First-principles data

- CaCdCl$_{4}$, free-standing 2D crystal: r2SCAN computed smallest direct gap 4.936 eV
- Sr2BiTaO6 (space group Amm2), +1% biaxial strain in the (010) plane: SevenNet-0 (machine-learned potential) energy relative to the unstrained cell 0.808 meV/atom, mean in-plane stress, positive in tension 0.721 GPa
- Ce$_{2}$MnN$_{2}$Cl$_{2}$ (space group #139), [001] axis strained uniaxially by +1%: PBEsol mean transverse strain -0.136 %
- Au$_{3}$Sn (space group #187): AM05 (remark: doubtful: it includes the strain energy of another functional's geometry) formation energy 0.07 eV/atom
- Heusler Co$_{2}$FeSi: PBE lattice constant a 5.624 Å, density 7.535 g/cm³, mean distance to the nearest neighbour 2.435 Å; vs measured: a = 5.64 Å (bulk)
- SnO (space group #36), under 2 GPa pressure: PBE+D3(BJ) longest distance from Sn to its first shell of neighbours 2.413 Å, change in volume -5.909 %
- InGaAlP3 (space group P3m1): PET-OMat-S (machine-learned potential) bulk modulus 71 GPa
- Re$_{3}$B (space group #63), under 8 GPa pressure: PBE+rVV10L density of states within about 0.2 eV of the Fermi level 0.558 states/eV per atom